Computed values

* clean Mo(110) surface, C atom (bonded to 3 H and Si; one of 2 alike) of intact adsorbed SiMe2(NMe2)2, adsorbate coverage of 0.89 per nm²: r²SCAN ΔSCF on r²SCAN+rVV10 geometries (remark: its lab check passed, but had no case like this; at best metastable, as a reacted form is lower; the hole is probably overscreened in this small cell) C 1s XPS peak position on a Fermi-referenced binding-energy scale calibrated with one measured line 284.74 eV